Simulation summary

compound & symmetry & system & method & result \\
\hline
AlBNP & Pmc21 & - & r²SCAN & a-axis lattice constant 3.223 Å; cell parameter along the b axis 5.714 Å; unit-cell edge length c 5.019 Å; ρ$_{calc}$ 2.974 g/cm^3; mean nearest-neighbour distance 1.778 Å \\
CsPdBr$_{3}$ & C2/m & ε$_{biax}$ = +4.5% in the (100) plane & r²SCAN & a-axis lattice constant 7.184 Å; cell parameter along the b axis 11.35 Å; unit-cell edge length c 9.679 Å; ρ$_{calc}$ 4.064 g/cm^3; mean nearest-neighbour distance 2.668 Å; shortest Br–neighbor distance in the first coordination shell 2.434 Å \\